Computed values

HBr on clean ZrN(100) (coverage 0.73 per nm², reacted: split into Br (on Zr) and H (on Zr), 1 Br-H bond opened) was studied in r²SCAN+rVV10 (remark: the program warned about an electronic state), where its shortest bond from adsorbate Br to surface Zr equals 2.65 Å and its shortest bond from adsorbate H to surface Zr equals 1.93 Å.